tetragonal ZrTl$_2$ [No. 123] / DFT (r2SCAN) / volume: 29.2 Å³ per atom
zinc aluminate spinel [No. 227] / G0W0 with spin-orbit coupling / calculated band gap: 7.20 eV